Simulation summary

At the DFT-r2SCAN level, the B_i-N_i defect pair in Mo in Im-3m (supercell of 108 sites, pair distance 3.66 Å, 1 shared host neighbour, B with 6 and N with 6 neighbouring Mo) (remark: not checked against measurements; the interaction reaches far, so further shells and periodic images may matter) shows a binding energy (positive if they attract) of 0.429 eV.